a learned potential, quasi-harmonic to first order, on a structure that the potential relaxed and DFT didn't run on Sr6Mg23Ag (Fm-3m) finished: direction-averaged linear CTE at 300 K (MLIP) = 22.9 10⁻⁶/K, average Grüneisen parameter at 300 K from a machine-learning potential = 1.42, MLIP-predicted isochoric thermal pressure coefficient at 300 K = 2.02 MPa/K, lattice thermal expansion coefficient (1/a)(da/dT) at 300 K with an ML potential = 22.9 10⁻⁶/K, α_b (300 K, MLIP) = 22.9 10⁻⁶/K, axial thermal expansivity (1/c)(dc/dT) at 300 K from an ML potential = 22.9 10⁻⁶/K
r2SCAN+rVV10 run on K2Ge2O3 (R-3m, No. 166) finished: magnetic moment = 0.00 Bohr magnetons per atom
r2SCAN+rVV10 run on HgMo2Te4 (P-3m1, No. 164) finished: magnetic moment = 0.00 Bohr magnetons per atom
HSE06+D3 run on TiS2 (P6_3/mmc, No. 194) finished: ΔE_f = -1.30 eV atom⁻¹; vs measured: TiS2 (P-3m1): formation enthalpy = -407.1 kJ/mol, or -1.4064 eV/atom (298 K)
r2SCAN+DMFT at 600 K with a fixed double counting, paramagnetic, with an assumed rate for phonons run on Mn4FeAl5Si5 (I4mm, No. 107), double counting: fixed, bands: r2scan, kelvin: 600 finished: electrical resistivity at 600 K from dynamical mean-field theory = 1318 μΩ·cm
HSE run on BiMnTiO5 (Pbam, No. 55), temperature: 300 (remark: without scattering by spins) finished: HSE06 BTE lattice thermal conductivity κ_L in the best-conducting direction at 300 K = 2.76 W/mK, κ_L,avg (300 K, isotopically pure, BTE, HSE06) = 2.19 W/mK, lattice thermal conductivity κ_a at 300 K (Boltzmann transport, HSE06 hybrid functional) = 1.76 W/mK, b-axis lattice thermal conductivity at 300 K (HSE06, phonon BTE) = 2.00 W/mK, BTE-predicted c-direction phonon thermal conductivity κ_ph at 300 K in HSE06 = 2.76 W/mK
r²SCAN run on Ba4In10Sn13 (I-43m, No. 217) finished: ΔE_f = -0.33 eV atom⁻¹
r²SCAN run on K2TaWO6 (Fm-3m, No. 225) finished: density ρ = 7.23 g/cm^3, formation energy with respect to competing phases = 14 meV atom⁻¹, atomisation energy per atom = 6.07 eV atom⁻¹, N(E_F) = 0.17 per eV per atom
r2SCAN+U run on Ni9O14 (R3, No. 146) (remark: the magnetic order is undecided) finished: magnetic moment = 0.35 Bohr magnetons per atom
r2SCAN+rVV10 run on HgZn3Se4 (Pmn2_1, No. 31) finished: highest principal lattice thermal conductivity (LTC) at 300 K from an r2SCAN phonon BTE calculation = 2.83 W/mK
r2SCAN+rVV10 run on Cs6InSb3 (P21/m) finished: average volume per atom = 45.1 Å^3/atom
optB86b-vdW run on TiF4 (I4/mmm, No. 139) finished: magnetic moment = 0.00 Bohr magnetons per atom